| Compound | Symmetry | Functional | Lowest optical phonon at the zone centre (negative if imaginary) [cm⁻¹] |
|---|---|---|---|
| Cd₄SnS₅ (cadmium tin sulfide) | I4/mmm | PET-MAD-S 1.6 (machine-learned potential) | 42.74 |